Calculated properties

α-alumina, Zn_Al–Zn_Al pair, charge-state-specific ground-state geometry | HSEsol (remark: the spin is unsure; the supercell may bias an open shell's anisotropy; not checked against measurements) | ∂E^f/∂ε_biax, (001) plane, tensile ε > 0, q = +1, E_F = VBM: -129 meV/% | strain derivative of the defect formation energy for uniaxial stress along [100] (tensile strain positive), charge state +1, E_F at the VBM, minimum over defect orientations: -59 meV/% | max ∂E_form/∂ε for [100] uniaxial stress, tension positive, maximum taken over orientations, charge state q = +1, ε_F = VBM: -35 meV/%
rock-salt magnesium oxide, vanadium-on-Mg substitution, charge-state-specific ground-state geometry | HSE06 (remark: the supercell may bias an open shell's anisotropy; not checked against measurements) | ∂E^f/∂ε_biax, (001) plane, tensile ε > 0, q = +1, E_F = VBM: -4 meV/% | dE^f/dε under [110] uniaxial tension, charge state +1, E_F = E_V: -2 meV/%